{"compound": "amorphous InGaZnO4 (cooled at 270 K/ps)", "system": "Ga atom (neighbours O at 1.85, 1.87 and 1.92 Å; H at 1.57 Å; nearest metal Zn at 3.04 Å; 1.57 Å from the defect) at an O vacancy holding two H (charge +2; as one H on metal and a hydroxyl; the missing O was bonded to 2 In and 1 Ga; nearest metals Ga at 1.8 Å, In at 2.4 Å, Zn at 2.9 Å, In at 3.0 Å and In at 3.7 Å)", "method": "r²SCAN ΔSCF", "remark": "not checked against measurements; a learned potential made the glass; without the cell's charged background, about 0.2 eV higher per unit of positive charge", "Ga 2p core-level binding energy shift relative to the Ga average in the defect-free film [eV]": 0.21}